First-principles data

| crystal | space group | system | method | volume [Å³ per atom] |
|---|---|---|---|---|
| Hf3SiO8 | #71 | -0.8% uniaxial strain along [010] | SevenNet-0 (machine-learned potential) | 11 |